Relaxed structures from a DFT study of the reaction PH3(g) → PH2* + H* (dissociative adsorption) at the two atoms of one dimer (bare Si and bare Si) on otherwise H-covered 3C-SiC(001)-2×1

They can include metastable forms and reference structures, such as a clean host or a free molecule. Learned potentials proposed many of the starting structures, and made any amorphous part.

A slab (C48H33PSi64), relaxed in r2SCAN+rVV10 with the first 48 atoms held:
146
Lattice="12.311 0 0 0 12.311 0 0 0 22.5" pbc="T T F"
H 1.539 1.739 6
H 4.617 1.739 6
H 7.694 1.739 6
H 10.772 1.739 6
H 1.539 4.416 6
H 4.617 4.416 6
H 7.694 4.416 6
H 10.772 4.416 6
H 1.539 7.895 6
H 4.617 7.895 6
H 7.694 7.895 6
H 10.772 7.895 6
H 1.539 10.572 6
H 4.617 10.572 6
H 7.694 10.572 6
H 10.772 10.572 6
Si 1.539 1.21 7.393
Si 4.617 1.21 7.393
Si 7.694 1.21 7.393
Si 10.772 1.21 7.393
Si 1.539 4.946 7.393
Si 4.617 4.946 7.393
Si 7.694 4.946 7.393
Si 10.772 4.946 7.393
Si 1.539 7.365 7.393
Si 4.617 7.365 7.393
Si 7.694 7.365 7.393
Si 10.772 7.365 7.393
Si 1.539 11.101 7.393
Si 4.617 11.101 7.393
Si 7.694 11.101 7.393
Si 10.772 11.101 7.393
C 0 1.539 8.399
C 3.078 1.539 8.399
C 6.156 1.539 8.399
C 9.233 1.539 8.399
C 0 4.617 8.399
C 3.078 4.617 8.399
C 6.156 4.617 8.399
C 9.233 4.617 8.399
C 0 7.694 8.399
C 3.078 7.694 8.399
C 6.156 7.694 8.399
C 9.233 7.694 8.399
C 0 10.772 8.399
C 3.078 10.772 8.399
C 6.156 10.772 8.399
C 9.233 10.772 8.399
Si 3.091 0 9.526
Si 6.145 0 9.525
Si 9.246 0 9.525
Si 12.299 0 9.525
Si 3.089 3.078 9.456
Si 6.146 3.078 9.456
Si 9.243 3.078 9.458
Si 12.297 3.078 9.456
Si 3.09 6.155 9.526
Si 6.148 6.155 9.528
Si 9.247 6.156 9.529
Si 12.295 6.156 9.527
Si 3.089 9.233 9.456
Si 6.146 9.233 9.456
Si 9.243 9.233 9.458
Si 12.297 9.233 9.456
C 1.538 3.077 10.534
C 7.689 3.079 10.533
C 1.538 9.234 10.534
C 7.689 9.232 10.533
C 1.54 0 10.577
C 4.618 0 10.629
C 7.695 0 10.573
C 10.774 0 10.626
C 4.617 3.078 10.586
C 10.773 3.077 10.586
C 1.538 6.155 10.576
C 4.619 6.155 10.63
C 7.696 6.155 10.577
C 10.774 6.156 10.629
C 4.617 9.233 10.587
C 10.773 9.234 10.586
Si 1.538 1.552 11.623
Si 7.7 1.553 11.618
Si 1.531 4.603 11.621
Si 7.727 4.609 11.632
Si 1.531 7.708 11.621
Si 7.727 7.702 11.632
Si 1.538 10.759 11.623
Si 7.7 10.758 11.618
Si 4.619 1.552 11.717
Si 10.772 1.552 11.714
Si 4.615 4.603 11.714
Si 10.761 4.605 11.723
Si 4.615 7.708 11.714
Si 10.761 7.706 11.723
Si 4.619 10.759 11.717
Si 10.772 10.759 11.714
C 0.02 1.546 12.761
C 3.06 1.546 12.762
C 6.179 1.543 12.758
C 9.215 1.542 12.756
C 0.018 4.611 12.764
C 3.058 4.607 12.754
C 6.17 4.601 12.769
C 9.214 4.609 12.756
C 0.018 7.7 12.764
C 3.058 7.703 12.754
C 6.17 7.71 12.769
C 9.214 7.702 12.756
C 0.02 10.765 12.761
C 3.06 10.765 12.762
C 6.179 10.768 12.758
C 9.215 10.769 12.756
Si 6.662 6.156 13.669
Si 0.347 0 13.788
Si 2.729 0 13.789
Si 6.511 0 13.787
Si 8.891 0 13.784
Si 0.343 3.079 13.806
Si 2.725 3.078 13.8
Si 6.53 3.065 13.799
Si 8.91 3.086 13.796
Si 0.329 6.155 13.798
Si 2.713 6.155 13.757
Si 0.343 9.232 13.806
Si 2.725 9.232 13.8
Si 6.53 9.245 13.799
Si 8.91 9.225 13.796
Si 9.05 6.156 13.987
H 3.437 0 15.096
H 5.797 0 15.091
H 9.596 0 15.092
H 11.953 -0.001 15.096
H 3.451 3.092 15.101
H 5.802 3.058 15.1
H 9.607 3.076 15.108
H 11.949 3.075 15.113
H 3.43 6.155 15.067
H 11.986 6.156 15.129
H 3.451 9.22 15.101
H 9.608 9.236 15.107
H 11.949 9.237 15.113
H 5.802 9.252 15.101
P 5.82 6.155 15.871
H 5.081 5.057 16.341
H 5.08 7.252 16.342
H 6.93 6.155 16.739

A slab (C48H33PSi64), relaxed in r2SCAN+rVV10 with the first 48 atoms held:
146
Lattice="12.311 0 0 0 12.311 0 0 0 22.5" pbc="T T F"
H 1.539 1.739 6
H 4.617 1.739 6
H 7.694 1.739 6
H 10.772 1.739 6
H 1.539 4.416 6
H 4.617 4.416 6
H 7.694 4.416 6
H 10.772 4.416 6
H 1.539 7.895 6
H 4.617 7.895 6
H 7.694 7.895 6
H 10.772 7.895 6
H 1.539 10.572 6
H 4.617 10.572 6
H 7.694 10.572 6
H 10.772 10.572 6
Si 1.539 1.21 7.393
Si 4.617 1.21 7.393
Si 7.694 1.21 7.393
Si 10.772 1.21 7.393
Si 1.539 4.946 7.393
Si 4.617 4.946 7.393
Si 7.694 4.946 7.393
Si 10.772 4.946 7.393
Si 1.539 7.365 7.393
Si 4.617 7.365 7.393
Si 7.694 7.365 7.393
Si 10.772 7.365 7.393
Si 1.539 11.101 7.393
Si 4.617 11.101 7.393
Si 7.694 11.101 7.393
Si 10.772 11.101 7.393
C 0 1.539 8.399
C 3.078 1.539 8.399
C 6.156 1.539 8.399
C 9.233 1.539 8.399
C 0 4.617 8.399
C 3.078 4.617 8.399
C 6.156 4.617 8.399
C 9.233 4.617 8.399
C 0 7.694 8.399
C 3.078 7.694 8.399
C 6.156 7.694 8.399
C 9.233 7.694 8.399
C 0 10.772 8.399
C 3.078 10.772 8.399
C 6.156 10.772 8.399
C 9.233 10.772 8.399
Si 3.09 0 9.526
Si 6.144 0 9.525
Si 9.246 0 9.525
Si 12.299 0 9.526
Si 3.089 3.078 9.456
Si 6.145 3.078 9.456
Si 9.244 3.078 9.458
Si 12.297 3.078 9.456
Si 3.09 6.155 9.526
Si 6.148 6.155 9.528
Si 9.248 6.155 9.529
Si 12.296 6.155 9.527
Si 3.089 9.233 9.456
Si 6.145 9.233 9.456
Si 9.244 9.233 9.457
Si 12.297 9.233 9.456
C 1.538 3.078 10.534
C 7.689 3.078 10.532
C 1.538 9.233 10.534
C 7.69 9.234 10.532
C 1.539 0 10.576
C 4.618 0 10.629
C 7.694 0 10.574
C 10.773 0 10.627
C 4.617 3.078 10.587
C 10.773 3.077 10.586
C 1.539 6.155 10.575
C 4.619 6.155 10.63
C 7.697 6.155 10.577
C 10.774 6.155 10.629
C 4.617 9.234 10.586
C 10.774 9.234 10.586
Si 1.538 1.552 11.623
Si 7.698 1.553 11.619
Si 1.533 4.604 11.622
Si 7.727 4.608 11.631
Si 1.533 7.707 11.623
Si 7.728 7.704 11.629
Si 1.538 10.759 11.623
Si 7.698 10.758 11.619
Si 4.617 1.552 11.717
Si 10.772 1.552 11.714
Si 4.613 4.603 11.714
Si 10.765 4.604 11.723
Si 4.613 7.709 11.714
Si 10.765 7.707 11.724
Si 4.617 10.759 11.717
Si 10.772 10.759 11.714
C 0.02 1.546 12.76
C 3.059 1.545 12.761
C 6.177 1.544 12.76
C 9.214 1.542 12.757
C 0.02 4.612 12.765
C 3.057 4.607 12.754
C 6.17 4.6 12.769
C 9.215 4.604 12.755
C 0.02 7.699 12.765
C 3.058 7.703 12.755
C 6.171 7.713 12.765
C 9.215 7.706 12.755
C 0.02 10.765 12.76
C 3.059 10.765 12.761
C 6.177 10.767 12.76
C 9.214 10.769 12.757
Si 6.666 6.158 13.643
Si 0.347 0 13.788
Si 2.728 0 13.788
Si 6.509 0 13.788
Si 8.889 0 13.785
Si 0.344 3.079 13.806
Si 2.726 3.078 13.801
Si 6.526 3.066 13.803
Si 8.908 3.084 13.797
Si 0.337 6.155 13.8
Si 2.723 6.155 13.769
Si 0.345 9.232 13.806
Si 2.726 9.233 13.801
Si 6.526 9.245 13.8
Si 8.908 9.226 13.797
Si 9.052 6.154 13.972
H 3.438 0 15.095
H 5.797 0 15.093
H 9.594 0 15.093
H 11.952 0 15.095
H 3.45 3.087 15.102
H 5.797 3.075 15.104
H 9.605 3.076 15.11
H 11.947 3.074 15.111
H 3.453 6.151 15.067
H 11.983 6.155 15.126
H 3.449 9.224 15.102
H 5.797 9.229 15.102
H 9.604 9.234 15.11
H 11.948 9.236 15.111
P 6.209 6.183 15.922
H 6.851 5.067 16.481
H 6.955 7.236 16.473
H 5.008 6.24 16.671
